Simulation summary

compound, space group, system, method, result
SnPbSi, "P3m1, trigonal", -, MS2, density of states N(E) averaged over approximately EF ± 0.2 eV 0.136 states/eV per atom
TaNi5, P-62m, -3% uniaxial strain along [0001], OFR2, atomic volume 11.3 Å³/atom